| Crystal | System | Theory | Remark | ε(+2/+1) − E_VBM, a-Al₂O₃ [eV] | Trap depth below the conduction band of amorphous Al₂O₃, +2/+1 transition [eV] | Trap depth below the conduction band of amorphous SiO₂, +2/+1 transition [eV] | ε(+1/0) − E_VBM, a-Al₂O₃ [eV] | Trap depth below the conduction band of amorphous Al₂O₃, +1/0 transition [eV] |
|---|---|---|---|---|---|---|---|---|
| an O vacancy near the interface of amorphous Al2O3 on amorphous SiO2 | 4.7 Å into the amorphous SiO2 from interface 1, at a site bonded to 2 Si | DFT-HSE06 | one site in one model; a metastable level; the carrier is trapped on other atoms nearby; its rebonding leaves an atom further out short of a bond; this method missed its lab check | 3.25 | 2.18 | 3.70 | 1.36 | 4.08 |